First-principles data

compound & case & method & remark & ΔW_sep per solute atom (Rice-Wang), solute at the most stable site of either fracture surface, negative for embrittlement [eV] \\
\hline
La solute at the Σ5(310)[001] STGB in fcc Cu & 0.81 nm² per solute atom & DFT (PBEsol) & only its sign in r2SCAN was checked against measurements & -0.85 \\